Calculated properties

## InBa2SbTe5 in No. 62
r²SCAN+rVV10 results
hole effective mass along [010]: 0.32 m_0
hole effective mass along a: 0.57 m_0
hole effective mass along [001]: 5.1 m_0

## La4CO3 in No. 65
r²SCAN results
nearest-neighbour bond length d(La–C): 2.60 Å
nearest-neighbour bond length d(La–O): 2.62 Å

## InZnSc in No. 44
r²SCAN results
In NQCC (absolute value): 219 MHz
highest-frequency In NQR line: 36.5 MHz

## xenon fluoride nitrate in No. 14
r²SCAN+rVV10 results
density of states effective mass for electrons: 4.7 m_0
conduction band effective density of states Nc at 300 K: 2.5e+20 cm⁻³
energy separation to the next conduction band: 0.00 eV
effective hole mass: 10 m_0
density of states effective mass of holes: 8.7 m_0
effective density of states in the valence band at 300 K: 6.4e+20 cm⁻³

## MnTlNaBr4 in No. 11
r²SCAN+U+rVV10 results
electron effective mass along a direction 5° from [001]: 0.73 m_0
electron effective mass at 5° from the normal to the bc plane: 4.8 m_0
electron effective mass along [010]: 6.1 m_0

## Ti2Np2O5S2 in No. 139
r²SCAN results
magnetisation μ0M: 0.54 T

## Ni3Sr2Ge2 in No. 51
r²SCAN results
hyperbolic spectral bandwidth Δ(ħω): 0.04 eV
average interband dielectric loss factor ε″ over the 800–2500 nm band: 28

## TaPaTl2O6 in No. 225
r²SCAN results
mean Bader effective charge QB of Tl: 0.76 e
mean Bader effective charge QB of Pa: 2.98 e
mean Bader effective charge QB of Ta: 3.03 e
mean Bader effective charge QB of O: -1.26 e

## WHfMgO6 in No. 102
r²SCAN + spin-orbit coupling results
spin splitting of the valence band: 0.00 meV
spin-splitting energy ΔE (CB): 21 meV

## Rb2CuAsO4 in P21/m
r²SCAN results
energy above the convex hull: 1 meV per atom
E_coh per atom: 4.02 eV atom⁻¹
crystallographic density Dx: 4.11 g/cm3

## Co3Ca3N5 in No. 2
r²SCAN results
elastic stiffness constant C44: 57.2 GPa
elastic stiffness constant C55: 58.5 GPa
elastic stiffness constant C66: 63.8 GPa
elastic stiffness constant C14: -10.9 GPa
elastic stiffness constant C15: -2.7 GPa
elastic stiffness constant C16: -2.2 GPa

## Pd11In5 in P2/m
r²SCAN results
ρλ product along the least favorable axis: 25.0 ×10⁻¹⁶ Ω m²

## GaIrMo in No. 107
r²SCAN results
CIE 1976 lightness: 79
CIELAB a*: 3
yellowness (b*): -1
chroma C*: 3

## KBeSbSe3 in P21/m
r²SCAN+rVV10 results
average Bader volume per K atom: 21.2 Å3
average Bader volume per Be atom: 2.5 Å3
average Bader volume per Sb atom: 23.4 Å3
average Bader volume per Se atom: 36.4 Å3

## SnPt2Te3 in No. 164
r²SCAN+rVV10 results
average Bader volume per Pt atom: 22.0 Å3
average Bader volume per Sn atom: 22.9 Å3
average Bader volume per Te atom: 26.9 Å3

## PtRb2I2Br4 in No. 139
r²SCAN + spin-orbit coupling results
spin splitting of the valence band: 0.00 meV
linear-in-k valence-band spin-splitting parameter: 0.00 eV Å
spin-splitting energy ΔE (CB): 0.00 meV
conduction-band spin-splitting constant α: 0.00 eV Å